{"compound": "cubic perovskite TiPbO3", "observed": "TiPbO3 (tetragonal perovskite, P4mm): bulk modulus = 82.4 GPa (Birch-Murnaghan fit, K0' assumed 4.0, X-ray diffraction compression)", "method": "vdW-DF", "K0 [GPa]": 165}
{"compound": "LuYO3", "space_group": "P21/m", "method": "DFT (PBEsol)", "transverse elastic wave velocity in the polycrystal [km/s]": 2.460, "Debye temperature from elastic constants [K]": 353.3}
{"compound": "AgCuSn", "space_group": "I4/mmm", "method": "DFT (PBE)", "cell parameter a [Å]": 4.227, "c-axis lattice parameter [Å]": 12.78, "ρ [g/cm^3]": 8.438, "mean nearest-neighbour distance [Å]": 2.743, "smallest first-neighbour distance of tin [Å]": 2.804, "longest Sn–neighbour distance in the first coordination sphere [Å]": 2.992}
{"compound": "ordered W0.75Mo0.25O3", "space_group": "I4mm", "system": "uniaxially strained by -1.6% along [110]", "method": "HSE06@PBE", "calculated minimum direct band gap [eV]": 1.989}